Compound & Space group & Case & Method & Remark & Result \\
\hline
SrB2SiS6 & P1 & - & r²SCAN & - & lowest optical phonon frequency at Γ (imaginary shown as negative) 75.49 1/cm; mean electronic dielectric constant ε_∞ 5.444; static refractive index n(0) averaged over directions 2.333 \\
PdCs2H6 & No. 225 & - & PBEsol & - & K_0 13 GPa \\
GaRbBr3 & No. 12 & - & PBEsol & - & calculated E_g 2.95 eV \\
ordered In0.75Al0.25Sb0.25As0.75 & No. 25 & at p = 2 GPa & r²SCAN & - & volume 27.7 A^3/atom \\
MoTiS4 & No. 160 & - & r²SCAN+D3(BJ) & - & volume 18.3 A^3/atom \\
ordered BaMg0.5Cd1.5Ge2 & No. 21 & - & r²SCAN & - & ΔH_f -0.46 eV per atom \\
ordered Cd0.2Hg0.4Zn0.4O & No. 160 & - & r²SCAN+rVV10 & doubtful: it includes the strain energy of another functional's geometry & ΔH_f -0.95 eV per atom \\
ordered NaVBr2.5Cl0.5 & No. 38 & - & HISS & not the ground state & largest local magnetic moment (spin contribution) 2.664 Bohr magnetons \\